Calculated properties

With TPSS, we obtain for a (112̄0)-oriented surface of α-Zr₂N₂S (7.2 Å thick film) (remark: doubtful: it includes the strain energy of another functional's geometry) an E_surf of 1.60 J/m2.

Calculations on a (110)-oriented surface of YSO [Cmce] (7.7 Å thick film) with HISS+SOC (remark: doubtful: it includes the strain energy of another functional's geometry) yield an E_surf of 1.17 J/m2.

Calculations on a neutral vacancy on the Co sublattice (V_Co) (8-fold site) in Ta₄Co₅Sb₅ [I4̄] (supercell size: 28 atoms) with HSE06 hybrid DFT yield a theoretical maximum gap around the Fermi energy of 1.021 eV and a theoretical ε(lowest unoccupied) − ε(highest occupied) of 0.000 eV.

With r²SCAN+SOC, we obtain for a Cd dopant on an In site (Cd_In) (site 2 of 4) in In₄Au₃SnBi [P3m1] (sublattice concentration 1/16) (remark: doubtful: it includes the strain energy of another functional's geometry) a ΔE_sub of 0.08 eV.

Calculations on UV₂O₆ [P3̄1m] with r2SCAN meta-GGA yield an average volume per atom of 11.4 A^3/atom.

With r²SCAN+D3(BJ)-ATM, we obtain for an In dopant on a Hg site (In_Hg) in Ag₂HgSiS₄ [I4̄2m] (sublattice concentration 1/4) a theoretical ε(lowest unoccupied) − ε(highest occupied) of 0.000 eV.

With r²SCAN-L, we obtain for MgAuCu₂ [P4/mmm] an average DOS within approximately ±0.4 eV of the Fermi level of 0.312 states/eV per atom.

Calculations on CaPtAuAl2 [Fmm2] with LDA+SOC yield an average DOS within approximately ±0.4 eV of the Fermi level of 0.468 states/eV per atom.

With SOGGA, we obtain for SrTcO₃ [C2/m] (remark: doubtful: it includes the strain energy of another functional's geometry) a formation energy per atom of -2.12 eV per atom.

With DFT-LDA, we obtain for a Hf dopant on a Zn site (Hf_Zn) (site 2 of 2) in 4H-zinc monosulfide (sublattice concentration 1/16) a net magnetic moment of the simulation cell (spin only) of 0.006 μ_B and a max. atomic spin moment m_s of 0.003 μ_B.

Calculations on a neutral Ta-on-Mo antisite defect (Ta_Mo) in TaMoCN [P3̄m1] (supercell size: 32 atoms) with r²SCAN+rVV10 yield an average DOS within approximately ±0.4 eV of the Fermi level of 0.283 states/eV per atom.

Calculations on the (100) surface of Sc2S3 [Fddd] (3.7 Å film) with GAM yield an E_vac − E_CBM of 4.08 eV.